Calculated properties

At the GGA-PBEsol level, the (100) surface of ScTaAl2 (Pmn21) (3.8 Å film) shows a γ$_{surf}$ of 1.81 J/m^2.

At the GGA-PBEsol level, the (110) facet of tetragonal KBiS$_{2}$ (potassium bismuth disulfide) (P4/mmm, #123) (8.9-Å-thick slab) (remark: doubtful: the reference from which the result counts may be unsound) shows a γ$_{surf}$ of 0.17 J/m^2.

At the LAK level, the (110) facet of tetragonal LuScP$_{2}$ (lutetium scandium phosphide) (P4/mmm, #123) (10.9-Å-thick slab) (remark: doubtful: it includes the strain energy of another functional's geometry) shows a γ$_{surf}$ of 0.74 J/m^2.

According to GGA-PBEsol, the (101) facet of tetragonal Cu$_{2}$TlS$_{2}$ (copper thallium sulfide) (I4/mmm, #139) (10.7-Å-thick slab) has a γ$_{surf}$ of 0.45 J/m^2.